Simulation summary

In₂Ga₃As₅ (R3m, rhombohedral) by r2SCAN meta-GGA => mean atomic volume 25 A^3/atom
Cd₂SSe (Pm, monoclinic), -1.5% [100] uniaxial strain, lateral dimensions fixed by DFT (PBEsol) => electron band mass 0.08 m₀
WMoS2Se2 (P-6m2), -0.5% biaxial strain in the (0001) plane by rev-vdW-DF2 => mean atomic volume 19 A^3/atom
PtSeTe (P3m1, trigonal), at 3 GPa by LAK => DOS at EF 0.291 states/eV per atom